crystal & space group & functional & result & expt. \\
\hline
zirconium tribromide & No. 193 & r2SCAN+rVV10 & density 4.49 g/cm³; energy above competing phases -25 meV/atom & density = 4.52 g/cm³ (hexagonal) \\
Na$_2$FeO$_3$ & No. 15 & r2SCAN+U & formation energy -1.60 eV per atom & - \\
Pr2Mn2O3Se2 & I4/mmm & r²SCAN & density 6.21 g/cm³; energy above competing phases -2 meV/atom & - \\
K$_2$CoP$_2$ & No. 63 & r²SCAN & volume 24.5 Å³ per atom & - \\